At the HSE06 + spin-orbit coupling level, holes in NaGaGe2O6 (C2/c) shows a Seebeck coefficient at room temperature and a carrier concentration of 1e+18 cm⁻³ of 677 μV/K, a Seebeck coefficient at room temperature and a carrier concentration of 1e+19 cm⁻³ of 479 μV/K, a Seebeck coefficient at room temperature and a carrier concentration of 1e+20 cm⁻³ of 286 μV/K and a Seebeck coefficient at room temperature and a carrier concentration of 1e+21 cm⁻³ of 136 μV/K.